| Crystal | Space group | System | Theory | Near-Fermi-level density of states (DOS, window half-width ≈ 0.4 eV) [states/eV per atom] |
|---|---|---|---|---|
| ordered Ta<sub>0.5</sub>Nb<sub>0.5</sub>CoCu | Cm, no. 8 | neutral V<sub>Cu</sub> (next to 1 Co and 5 Cu), 36-atom cell | HSE | 0.743 |
| PtCuZn<sub>3</sub>Sn<sub>2</sub> | P6<sub>3</sub>/mmc, no. 194 | neutral V<sub>Sn</sub>, 42-atom cell | r2SCAN+rVV10 | 0.250 |